Simulation summary

| Formula | Space group | Case | Functional | Result |
|---|---|---|---|---|
| Ba2CuF6 | Cmce | (001) surface, ending in half a plane of F over F | DFT-r2SCAN | outward displacement of the outermost F atoms relative to the slab centre -0.08 angstrom |
| SrCrF₄ | I4/mcm | (101)-oriented surface, terminated by F over Cr, from the bulk band edges | r2SCAN+U | CBM depth below vacuum 2.08 eV |
| Au₃ScO₆ | P-1 | Cr substitutional on Sc, equilibrated with the crystal's decomposition phases | r2SCAN with HSE06 band edges | formation energy in the +2 charge state with the Fermi level at the valence band maximum 0.38 eV; formation energy in the +1 charge state with the Fermi level at the valence band maximum -0.09 eV; formation energy in the 0 charge state with the Fermi level at the valence band maximum 0.81 eV |
| RbTi₂Br₉ | P2/c | Ta substitutional on Ti | r2SCAN+rVV10 with HSE06 band edges | ε(0/1+) − E_v 1.77 eV; E_c − ε(0/1+) 0.92 eV; ε(1−/0) − E_v 2.55 eV; E_c − ε(1−/0) 0.14 eV |